Calculated properties

Within r2SCAN, Au on the Nb site (Au_Nb) (12-fold site) in Nb₅Se₄ (I4/m, tetragonal) (1-in-15 replacement) is found to have a substitution energy E_sub of 1.07 eV.
Within PET-MAD-S 1.6 (machine-learned potential), a (112̄0)-oriented surface of GaHf₂N (R3m, rhombohedral) (t_film = 6.3 Å) is found to have a surface energy of 2.01 J/m^2.
Within HSEsol, Sb on the Si site (Sb_Si) (site 1 of 2) in Ba₂NiSi₃ (P6̄2m, hexagonal) (1-in-18 replacement) is found to have an average DOS within approximately ±0.4 eV of the Fermi level of 0.280 states/eV per atom.
Within rev-vdW-DF2, the neutral Pd vacancy (V_Pd) in Pd₃Te₈ (R3̄, rhombohedral) (33 atoms per supercell) is found to have an average DOS within approximately ±0.4 eV of the Fermi level of 0.517 states/eV per atom.